Simulation summary

[HSE06] pseudomorphic Si0.5Ge0.5 layer on the Si(001) substrate, Ge atom (bonded to 2 Si at 2.38 Å and 2 Ge at 2.42 to 2.44 Å; 4.4 Å from the defect's centre; 0.7 Å into the Si0.5Ge0.5 from the interface) at interstitial H (charge -1; 0.5 Å into the Si from the interface) in a stack (remark: one small model of the interface): IAO-derived net atomic charge q(Ge) in the ground state = -0.04 e